Computed values

ordered KAgSi0.5Ge0.5O3 [C2]; SevenNet-l3i5 (machine-learned potential) (remark: doubtful: the cell and its end members may not have kept one structure); energy of mixing ΔE_mix (reference states: KAgSiO3 and KAgGeO3, both in space group C2/c) 1.448 meV/atom